{"compound": "Pca2₁ Hf0.5Zr0.5O2 with La on 6.25% and Ta on 6.25% of the cation sites", "system": "biaxially strained (+2%) (001) film, one Hf14Zr14La2Ta2O64 special quasi-random supercell, monodomain state, direction 1 the long axis and direction 3 the polar axis, with P measured from fluorite", "method": "DFT (r2SCAN)", "remark": "not checked against measurements", "elastic tensor component C11 [GPa]": 0.0, "elastic tensor component C22 [GPa]": 297, "elastic tensor component C33 [GPa]": 307, "elastic tensor component C23 [GPa]": 70, "elastic tensor component C13 [GPa]": -25, "elastic tensor component C12 [GPa]": -39}